TiSnSe4O12 (P-1) by MACE-MPA-0 (machine-learned potential) → Voigt–Reuss–Hill shear modulus 18.75 GPa, E_Hill 48.04 GPa, frequency of the highest optical mode at Γ in the computed cell 816.6 cm⁻¹, mixing enthalpy with respect to P21/c TiSe2O6 and P21/c SnSe2O6 0.468 meV per atom
Ga2AlSb3 (P3m1), neutral Sb vacancy (next to 4 Ga), 24-atom cell, from the pure elements by PET-OMat-S (machine-learned potential) → formation energy 2.56 eV
ScAl2N3 (Immm), neutral Sc-on-Al antisite, 30-atom cell by LAK → calculated maximum gap around the Fermi energy 1.812 eV, calculated electronic gap between occupied and empty levels 1.812 eV
Hf3 Se5 Te3 Zr1 (Pm), neutral Te vacancy (VTe) (site 2 of 3), supercell of 24 atoms by PBE+D3(BJ) (remark: doubtful: the moment doesn't fit the electron count, so bands are partly filled on this k-mesh) → calculated electronic gap between occupied and empty levels 0.000 eV
As1 P1, film with its surfaces parallel to the (11-20) planes, approximately 9 Å thick by HSE → EA 4.68 eV
GaTeCl (Pnnm), sheet, 3 layers by r2SCAN+D3(BJ)-ATM → calculated minimum direct band gap 2.762 eV
Ge2 O6 Sn1 (C2) by MACE-MPA-0 (machine-learned potential) (remark: doubtful: the cell and its end members may not have kept one structure) → mixing enthalpy with respect to R32 GeO2 and R32 SnO2 -7.273 meV per atom
cadmium indium selenide (Aem2) by GGA-PBEsol → lattice parameter a 8.276 Å, b lattice parameter 8.255 Å, c lattice constant 11.56 Å